Computed values

- monoclinic Ba8V7O22 (space group C2/m, no. 12): r2SCAN+U crystal density 5.42 g cm⁻³, energy above the convex hull of competing phases 0 meV per atom
- Sm2TaC2N (space group P-3m1): DFT (r2SCAN) crystal density 9.92 g cm⁻³, energy above the convex hull of competing phases 81 meV per atom, total DOS at the Fermi energy 0.16 per eV per atom